Simulation summary

crystal; space group; case; functional; result
W₃MoS₄Te₄; No. 156; (0001) biaxial strain, ε = -3%; PET-OMAD-S+D3(BJ) (machine-learned potential); volume 18.7 Å³/atom
GaScAl2N4; Cm; -; DD-PBE0; calculated smallest direct gap 3.321 eV
LuScTa₂O₈; No. 119; -; HSE06; calculated smallest direct gap 5.748 eV
V₂Sn; No. 139; (100) biaxial strain, ε = +2%; r²SCAN+SOC; volume 16.0 Å³/atom